Computed values

crystal & case & method & remark & shortest Cu–Cu bond length [Å] & largest bonded Cu–Cu distance [Å] & Cu–P(ads) bond length [Å] \\
\hline
clean Cu(111) & surface Cu atom (bonded to 9 Cu, and to P of the adsorbate; 0.1 Å above the adsorbate-free surface's top heavy atom) beside reacted PCl3 (split into P (on Cu) and 3 × Cl (on Cu)), coverage 1.14 per nm² & r2SCAN+rVV10 & other products may be lower & 2.51 & 2.59 & 2.34 \\